Computed values

Task: estimate the PBE0-D3(BJ)/SMD//B3LYP-D4 result for the reaction of OH⁻ with Si(OSiH3)2(GeH3)-GeH3 in water, breaking the Si–Ge bond (cluster model of native-oxide-covered SiGe) (associative pathway, 3 additional explicit waters, etchant concentration 1 mol/L) (remark: this method missed its lab check; ωB97M-V's barriers for Ge and SiGe are far above those from measured etch rates).
Answer: largest free energy barrier at 25 °C measured from the reactants or any preceding minimum 41.7 kJ mol⁻¹ and per-bond log10 TST rate (rate in s⁻¹) for 1 M etchant at T = 25 °C 5.5

Q: What does ωB97M-V/C-PCM//B3LYP-D4 give for the SiH2(OH)-Ge(SiH3)3 + CH3C(O)OOH reaction in water (Si-Ge bond oxidation, cluster model of SiGe) (stepwise oxidation mechanism, 3 additional explicit waters, etchant concentration 1 mol/L) (remark: this method missed its lab check; ωB97M-V's barriers for Ge and SiGe are far above those from measured etch rates)?
A: The largest free energy barrier at 25 °C measured from the reactants or any preceding minimum is 85.6 kJ mol⁻¹ and the per-bond log10 TST rate (rate in s⁻¹) for 1 M etchant at T = 25 °C is -2.2.